Calculated properties

## NaCaAlTeO₆ in P312, no. 149
HSE06 hybrid DFT results
theoretical band gap: 5.29 eV

## erbium rhodium boride in Ccce, no. 68
r2SCAN meta-GGA results
bulk modulus: 245 GPa

## Li4Ta7PoO22 in R-3
r²SCANh results
magnetic moment: 0.00 μB per atom

## BaCu₃Ni₃Mn(P₂O₇)₄ in P2, no. 3
r²SCAN+U results
formation energy: -2.16 eV per atom

## C2O5F2 in P41212
DD-RSH-CAM results
theoretical excess of the least direct gap over the band gap by DD-RSH-CAM: 0.05 eV

## Zr19Te20 in Pm
r2SCAN meta-GGA results
bulk modulus: 89 GPa

## magnesium beryllium sulfide MgBeS₂ in I4̄2d, no. 122
HSE06 hybrid DFT results
magnetic moment: 0.00 μB per atom

## rubidium lithium telluride RbLi₂Te in R3m, no. 160
r²SCAN+rVV10 results
mean surface energy of the equilibrium shape: 0.26 J/m²
share of the equilibrium shape on its main form of face: 36 %
flatness of the equilibrium shape: 1.29
elongation of the equilibrium shape: 1
sphericity of the equilibrium shape: 0.94
formation energy of a 5 nm particle: -0.705 eV per atom

## LiIn₂Al₂As₃Se₂(001) surface in I4̄m2, no. 119
r²SCAN+rVV10 results
remark: may be polar
surface energy: 1.04 J/m²

## ordered In₀.₅Al₀.₅Se in I4/mcm, no. 140
HSE06 hybrid DFT results
theoretical band gap: 0.12 eV

## hafnium rhodium boride Hf₃RhB₄ in Pmmm, no. 47
r2SCAN meta-GGA results
volume: 11.7 Å³ per atom

## intermetallic Sr₃Ni₂In₃ in C2/m, no. 12
r2SCAN meta-GGA results
bulk modulus: 39 GPa